Relaxed structures from a DFT study of an ordered monolayer of the carboxylic acid C11H5F17O2 (R-COOH → RCOO* + ½ H2, R = 1H,1H,2H,2H-perfluorodecyl) on bare Pt(111)

They can include metastable forms, forms that only their symmetry keeps from distorting, and reference structures, such as a clean host or a free molecule. Many lattices were held, and may come from another functional. Learned potentials proposed many of the starting structures, and made any amorphous part.

A slab (11 C, 17 F, 4 H, 2 O and 16 Pt atoms), relaxed in rev-vdW-DF2 with the first 8 atoms held:
50
Lattice="-5.5512 0 0 0 -4.8075 0 0 0 42" pbc="T T F"
Pt -2.776 -3.205 1
Pt 0 -3.205 1
Pt -4.163 -0.801 1
Pt -1.388 -0.801 1
Pt -4.163 -4.006 3.266
Pt -1.388 -4.006 3.266
Pt -2.776 -1.603 3.266
Pt 0 -1.603 3.266
Pt -4.198 -2.442 5.524
Pt -1.409 -2.434 5.543
Pt -2.785 -0.06 5.55
Pt -0.036 -0.002 5.593
Pt -2.871 -3.295 7.806
Pt -4.224 -0.894 7.82
Pt -0.071 -3.314 7.914
Pt -1.487 -0.9 7.896
O -0.116 -3.031 10.024
O -1.364 -1.106 9.997
C -0.719 -2.047 10.57
C -0.621 -1.951 12.078
H -2.354 -0.639 12.196
H -5.394 -1.192 12.283
H -0.27 -2.91 12.484
H -2.689 -2.33 12.66
C -1.946 -1.518 12.719
C -1.73 -1.161 14.177
F -3.5 -4.408 14.289
F -0.837 -0.106 14.266
F -3.959 -1.732 14.711
F -1.176 -2.224 14.848
C -3.04 -0.738 14.911
C -2.91 -0.472 16.453
F -1.991 -4.288 16.628
F -4.698 -3.714 16.599
F -2.456 -1.615 17.041
F -5.157 -1.044 16.991
C -4.241 -0.053 17.177
C -4.084 -4.618 18.727
F -3.171 -3.623 18.915
F -0.333 -3.065 18.89
F -3.62 -0.955 19.303
F -0.779 -0.397 19.293
C -5.411 -4.21 19.46
C -5.256 -3.96 21.001
F -4.355 -2.958 21.203
F -1.554 -2.433 21.205
F -4.803 -0.289 21.604
F -1.932 -4.542 21.7
C -1.02 -3.548 21.742
F -0.713 -3.301 23.037

A slab (11 C, 17 F, 4 H, 2 O and 16 Pt atoms), relaxed in rev-vdW-DF2 with the first 8 atoms held:
50
Lattice="2.7756 4.8075 0 -2.7756 4.8075 0 0 0 42" pbc="T T F"
Pt 0 1.603 1
Pt -1.388 4.006 1
Pt 1.388 4.006 1
Pt 0 6.41 1
Pt 0 3.205 3.266
Pt -1.388 5.609 3.266
Pt 1.388 5.609 3.266
Pt 0 8.012 3.266
Pt 1.363 2.382 5.539
Pt -0.03 4.795 5.536
Pt 2.752 4.795 5.534
Pt 1.387 7.209 5.6
Pt 1.305 3.957 7.807
Pt -0.081 6.361 7.824
Pt -0.091 1.555 7.914
Pt -1.475 3.948 7.898
O 0.103 1.377 10.031
O -1.539 4.192 9.998
C -2.065 5.202 10.574
C -1.896 5.252 12.078
H 0.906 7.882 12.15
H -0.828 5.482 12.254
H 0.286 1.273 12.488
C -2.255 3.916 12.747
H -0.573 8.617 12.841
F -0.249 3.741 13.999
C -1.628 3.849 14.125
F 0.997 6.307 14.308
F -1.88 5.013 14.815
F -0.707 7.533 15.043
C 0.654 7.456 14.987
F -0.214 2.368 16.367
C 1.216 7.377 16.447
F 0.768 5.053 16.726
F -1.82 3.761 17.06
C 0.618 6.253 17.355
F -0.713 6.5 17.513
F 2.11 5.053 18.808
C 1.319 6.159 18.791
F -0.665 2.444 18.996
F -0.552 5.027 19.723
C 0.3 6.065 19.977
F -0.407 7.231 20.033
F 1.533 4.593 21.388
C 0.95 5.823 21.381
F -0.868 1.964 21.611
F -1.081 5.017 22.391
C -0.046 5.865 22.588
F -0.527 7.11 22.781
F 0.622 5.483 23.7

A slab (11 C, 17 F, 4 H, 2 O and 16 Pt atoms), relaxed in rev-vdW-DF2 with the first 8 atoms held:
50
Lattice="-5.5512 0 0 0 -4.8075 0 0 0 42" pbc="T T F"
Pt -2.776 -3.205 1
Pt 0 -3.205 1
Pt -4.163 -0.801 1
Pt -1.388 -0.801 1
Pt -4.163 -4.006 3.266
Pt -1.388 -4.006 3.266
Pt -2.776 -1.603 3.266
Pt 0 -1.603 3.266
Pt -4.168 -2.424 5.524
Pt -2.777 -0.007 5.536
Pt -0.009 -0.008 5.536
Pt -1.391 -2.439 5.606
Pt -4.175 -0.81 7.776
Pt -1.4 -0.782 7.83
Pt -2.786 -3.19 7.902
Pt -0.016 -3.192 7.902
O -5.318 -3.309 10.008
O -3.024 -3.289 10.006
C -4.171 -3.381 10.562
C -4.138 -3.619 12.057
H -0.323 -0.135 12.104
H -3.359 -4.377 12.242
H -3.787 -2.692 12.545
C -5.482 -4.063 12.641
H -0.683 -3.263 12.562
C -5.288 -4.425 14.102
F -1.505 -1.179 14.209
F -4.396 -0.675 14.201
F -1.969 -3.858 14.647
F -4.735 -3.362 14.776
C -1.046 -0.044 14.836
C -0.908 -0.307 16.377
F -2.776 -1.781 16.515
F -0.014 -1.32 16.557
F -0.417 -3.979 16.945
F -3.103 -4.452 17.028
C -2.234 -0.69 17.128
F -1.383 -2.234 18.733
C -2.021 -1.033 18.655
F -4.143 -2.07 18.885
F -1.234 -0.078 19.226
F -3.982 -4.744 19.48
C -3.344 -1.142 19.488
F -2.618 -2.823 21.033
C -3.135 -1.563 20.986
F -5.375 -2.368 21.305
F -2.262 -0.703 21.586
C -4.434 -1.569 21.854
F -4.935 -0.323 21.992
F -4.124 -2.045 23.081

A slab (11 C, 17 F, 4 H, 2 O and 20 Pt atoms), relaxed in rev-vdW-DF2 with the first 10 atoms held:
54
Lattice="-6.939 2.4037 0 0 -4.8075 0 0 0 42" pbc="T T F"
Pt -2.776 -3.205 1
Pt 0 -3.205 1
Pt -4.163 -0.801 1
Pt -1.388 -0.801 1
Pt -5.551 1.603 1
Pt -1.388 -4.006 3.266
Pt -5.551 -1.603 3.266
Pt -2.776 -1.603 3.266
Pt 0 -1.603 3.266
Pt -4.163 0.801 3.266
Pt -1.398 -2.405 5.505
Pt -2.793 0.012 5.535
Pt -4.183 -2.363 5.592
Pt -5.555 0.017 5.551
Pt -6.927 2.391 5.56
Pt -2.768 -3.175 7.81
Pt -0.06 -3.188 7.811
Pt -1.425 -0.785 7.821
Pt -4.19 -0.781 7.898
Pt -5.606 1.618 7.899
O -4.21 -0.507 9.995
O -5.411 1.452 9.982
C -4.731 0.526 10.541
H -2.857 -2.645 11.529
H -2.273 0.496 11.807
C -4.44 0.72 12.009
C -2.997 -3.552 12.142
H -5.161 1.439 12.424
H -4.536 -0.24 12.536
F -1.019 -1.594 13.228
F -0.409 -3.719 13.354
C -2.725 -3.201 13.59
C -1.25 -2.775 13.888
F -3.545 -2.157 13.976
F -3.034 0.536 14.399
F -6.163 1.461 15.144
F -5.511 -0.657 15.208
C -0.909 -2.607 15.412
C -6.38 0.252 15.738
F -1.768 -1.688 15.938
F -1.119 -3.809 16.019
F -4.214 -2.988 16.909
F -3.792 -0.318 17.314
C -6.08 0.367 17.279
C -4.598 0.734 17.64
F -6.9 1.316 17.82
F -6.355 -0.836 17.853
F -2.135 -3.018 18.778
C -4.386 1.068 19.162
F -4.866 -2.49 19.409
C -2.89 -3.763 19.616
F -2.403 -0.215 19.644
F -5.068 0.18 19.941
F -2.804 -3.241 20.859

A slab (11 C, 17 F, 4 H, 2 O and 20 Pt atoms), relaxed in rev-vdW-DF2 with the first 10 atoms held:
54
Lattice="-6.939 2.4037 0 0 -4.8075 0 0 0 42" pbc="T T F"
Pt -2.776 -3.205 1
Pt 0 -3.205 1
Pt -4.163 -0.801 1
Pt -1.388 -0.801 1
Pt -5.551 1.603 1
Pt -1.388 -4.006 3.266
Pt -5.551 -1.603 3.266
Pt -2.776 -1.603 3.266
Pt 0 -1.603 3.266
Pt -4.163 0.801 3.266
Pt -4.152 -2.384 5.546
Pt -1.394 -2.397 5.543
Pt -5.529 -0.008 5.548
Pt 0 -0.001 5.504
Pt -2.784 0.032 5.605
Pt -6.918 -0.788 7.819
Pt -1.331 -0.774 7.827
Pt -5.563 1.616 7.796
Pt -2.744 -3.174 7.899
Pt -4.149 -0.782 7.908
O -2.899 -2.991 9.984
O -4.136 -1.055 10.008
C -3.593 -2.08 10.549
H -5.449 1.08 11.56
H -6.036 -2.065 11.855
C -3.866 -2.281 12.021
C -5.303 -2.822 12.176
H -3.134 -2.997 12.422
H -3.764 -1.321 12.549
F -0.312 -2.398 13.26
F -0.937 -0.279 13.417
C -5.555 1.624 13.626
C -0.085 -1.222 13.933
F -4.722 0.584 13.998
F -5.249 -2.117 14.441
F -2.094 -3.083 15.172
F -2.756 -0.969 15.269
C -0.415 -1.413 15.457
C -1.88 -1.882 15.782
F -6.487 0.069 15.965
F -0.21 -0.218 16.081
F -4.018 1.31 16.941
C -2.176 -2.021 17.323
F -4.474 -1.366 17.345
C -3.656 -2.408 17.675
F -1.35 -2.969 17.853
F -1.911 -0.823 17.913
F -6.106 1.264 18.79
C -3.882 -2.746 19.193
F -3.376 0.824 19.45
C -5.385 -2.762 19.626
F -5.91 -1.519 19.629
F -3.237 -1.841 19.982
F -5.471 1.54 20.876

A slab (11 C, 17 F, 4 H, 2 O and 20 Pt atoms), relaxed in rev-vdW-DF2 with the first 10 atoms held:
54
Lattice="-6.939 2.4037 0 0 -4.8075 0 0 0 42" pbc="T T F"
Pt -2.776 -3.205 1
Pt 0 -3.205 1
Pt -4.163 -0.801 1
Pt -1.388 -0.801 1
Pt -5.551 1.603 1
Pt -1.388 -4.006 3.266
Pt -5.551 -1.603 3.266
Pt -2.776 -1.603 3.266
Pt 0 -1.603 3.266
Pt -4.163 0.801 3.266
Pt -4.132 -2.409 5.524
Pt -5.524 -0.022 5.507
Pt -1.364 -2.401 5.558
Pt -2.736 0.028 5.59
Pt -6.935 2.369 5.576
Pt -6.824 -0.824 7.826
Pt -4.113 -0.827 7.803
Pt -5.454 1.572 7.823
Pt -2.688 -3.248 7.887
Pt -1.27 -0.833 7.925
O -2.715 -2.961 9.966
O -1.552 -0.986 10.016
C -2.247 -1.919 10.54
H -4.716 -1.332 11.748
H -4.334 -3.069 11.804
C -2.587 -1.785 12.01
C -4.079 -2.089 12.236
H -2.319 -0.774 12.349
H -1.965 -2.507 12.568
F -6.695 -1.576 13.44
F -6.128 1.092 13.454
C -4.394 -2.114 13.716
C -5.875 -2.501 14.039
F -3.572 -3.02 14.349
F -4.14 -0.88 14.277
F -1.623 0.277 15.302
F -0.975 -1.84 15.391
C -6.223 -2.581 15.567
C -0.762 -0.593 15.904
F -5.974 -1.355 16.109
F -5.398 1.311 16.149
F -2.976 -2.037 17.092
C -1.083 -0.605 17.444
F -3.359 0.112 17.456
C -2.572 -0.947 17.803
F -0.818 -4.173 17.942
F -0.272 -1.515 18.06
F -5.082 -1.854 18.967
C -2.792 -1.253 19.33
F -2.38 -2.526 19.584
C -4.282 -1.142 19.793
F -4.698 0.141 19.809
F -2.055 -0.397 20.095
F -4.388 -1.645 21.043

A slab (11 C, 17 F, 4 H, 2 O and 24 Pt atoms), relaxed in rev-vdW-DF2 with the first 12 atoms held:
58
Lattice="-8.3268 0 0 0 -4.8075 0 0 0 42" pbc="T T F"
Pt -5.551 -3.205 1
Pt -2.776 -3.205 1
Pt 0 -3.205 1
Pt -6.939 -0.801 1
Pt -4.163 -0.801 1
Pt -1.388 -0.801 1
Pt -6.939 -4.006 3.266
Pt -4.163 -4.006 3.266
Pt -1.388 -4.006 3.266
Pt -5.551 -1.603 3.266
Pt -2.776 -1.603 3.266
Pt 0 -1.603 3.266
Pt -6.964 -2.412 5.537
Pt -4.182 -2.424 5.521
Pt -5.563 -0.013 5.513
Pt -0.027 -4.789 5.59
Pt -1.404 -2.41 5.554
Pt -2.775 -0.034 5.574
Pt -5.591 -3.235 7.834
Pt -2.869 -3.237 7.825
Pt -6.949 -0.823 7.802
Pt -4.24 -0.834 7.849
Pt -0.047 -3.247 7.892
Pt -1.478 -0.841 7.896
O -0.013 -2.926 9.982
O -1.221 -0.974 9.972
C -0.481 -1.863 10.515
H -6.693 -0.392 11.097
H -6.248 -2.055 11.573
C -0.025 -1.571 11.925
C -6.858 -1.181 11.852
H -0.629 -0.747 12.329
F -4.545 -4.243 12.356
H -0.154 -2.463 12.554
F -4.208 -1.547 12.933
C -6.399 -0.656 13.194
C -4.858 -0.394 13.286
F -7.04 -4.264 13.471
F -2.378 -3.626 13.914
F -6.75 -1.532 14.192
F -2.176 -0.93 14.546
C -4.344 -4.74 14.698
C -2.788 -4.552 14.833
F -4.948 -3.553 14.993
F -0.38 -2.933 15.544
F -4.725 -0.859 15.623
F -0.14 -0.25 16.131
C -2.327 -4.096 16.275
C -0.777 -3.89 16.432
F -2.944 -2.918 16.575
F -6.592 -2.411 17.135
F -2.725 -0.233 17.173
F -6.464 -4.469 17.896
C -0.317 -3.445 17.865
C -7.095 -3.282 18.034
F -0.886 -2.242 18.163
F -0.723 -4.362 18.788
F -6.855 -2.809 19.278

A slab (11 C, 17 F, 4 H, 2 O and 24 Pt atoms), relaxed in rev-vdW-DF2 with the first 12 atoms held:
58
Lattice="-1.3878 7.2112 0 -5.5512 0 0 0 0 42" pbc="T T F"
Pt -5.551 1.603 1
Pt -2.776 1.603 1
Pt -4.163 4.006 1
Pt -1.388 4.006 1
Pt -5.551 6.41 1
Pt -2.776 6.41 1
Pt -4.163 0.801 3.266
Pt -1.388 0.801 3.266
Pt -5.551 3.205 3.266
Pt -2.776 3.205 3.266
Pt -4.163 5.609 3.266
Pt -1.388 5.609 3.266
Pt -4.169 2.373 5.542
Pt -1.387 2.377 5.543
Pt -5.559 4.783 5.549
Pt -2.751 4.774 5.548
Pt -4.16 7.166 5.519
Pt -5.549 0 5.587
Pt -2.781 1.517 7.793
Pt -4.149 3.964 7.808
Pt -5.54 1.516 7.901
Pt -1.381 3.957 7.89
Pt -5.532 6.347 7.865
Pt -2.79 6.346 7.858
O -5.69 1.759 9.997
O -1.416 3.667 9.977
C -0.908 2.633 10.529
H -3.04 1.165 11.256
H -1.577 0.213 11.639
C -2.186 1.075 11.952
C -1.326 2.358 11.954
H -1.892 3.219 12.336
H -0.431 2.207 12.576
F -5.992 6.706 12.735
F -4.044 5.677 13.008
C -2.735 0.826 13.34
C -4.856 6.664 13.506
F -3.637 1.823 13.674
F -1.713 0.881 14.266
F -1.635 5.018 14.454
F -5.262 3.934 14.686
C -5.236 6.299 14.985
C -6.027 4.955 15.177
F -4.602 0.107 15.49
F -4.079 6.198 15.701
F -2.666 3.201 16.138
F -0.678 2.27 16.507
C -6.391 4.643 16.681
C -1.536 3.253 16.906
F -1.673 5.625 17.129
F -5.246 4.662 17.424
F -3.787 1.488 17.923
F -1.826 0.555 18.266
C -1.941 2.96 18.392
C -2.635 1.575 18.622
F -2.809 3.919 18.825
F -0.823 2.985 19.175
F -2.92 1.46 19.939

A slab (11 C, 17 F, 4 H, 2 O and 24 Pt atoms), relaxed in rev-vdW-DF2 with the first 12 atoms held:
58
Lattice="-8.3268 0 0 0 -4.8075 0 0 0 42" pbc="T T F"
Pt -5.551 -3.205 1
Pt -2.776 -3.205 1
Pt 0 -3.205 1
Pt -6.939 -0.801 1
Pt -4.163 -0.801 1
Pt -1.388 -0.801 1
Pt -6.939 -4.006 3.266
Pt -4.163 -4.006 3.266
Pt -1.388 -4.006 3.266
Pt -5.551 -1.603 3.266
Pt -2.776 -1.603 3.266
Pt 0 -1.603 3.266
Pt -2.768 -4.806 5.518
Pt -6.927 -2.398 5.542
Pt -1.387 -2.407 5.515
Pt -5.552 -4.789 5.598
Pt -4.168 -2.404 5.554
Pt -8.302 -0.016 5.555
Pt -2.735 -3.197 7.846
Pt -0.019 -3.201 7.795
Pt -4.097 -0.783 7.832
Pt -1.383 -0.797 7.838
Pt -5.506 -3.182 7.891
Pt -6.926 -0.791 7.893
O -5.731 -3.039 9.971
O -6.933 -1.082 9.987
C -6.465 -2.147 10.518
H -0.244 -3.622 11.099
H -0.693 -1.96 11.573
C -0.081 -2.832 11.854
C -6.916 -2.439 11.928
F -2.4 -4.57 12.348
H -6.31 -3.262 12.331
H -6.789 -1.547 12.558
F -2.729 -2.46 12.937
C -0.543 -3.36 13.194
C -2.084 -3.616 13.283
F -8.233 -4.563 13.468
F -4.564 -0.389 13.906
F -0.19 -2.488 14.195
F -4.766 -3.083 14.534
C -2.6 -4.083 14.693
C -4.155 -4.27 14.824
F -1.998 -0.466 14.98
F -6.554 -1.088 15.524
F -2.219 -3.162 15.622
F -6.81 -3.771 16.107
C -4.619 -4.72 16.265
C -6.168 -0.128 16.413
F -3.995 -1.085 16.575
F -0.353 -1.609 17.099
F -4.233 -3.77 17.161
C -6.635 -0.573 17.843
F -0.491 -4.363 17.866
C -8.185 -0.741 18.003
F -6.064 -1.774 18.143
F -6.236 -4.461 18.767
F -0.103 -1.219 19.245
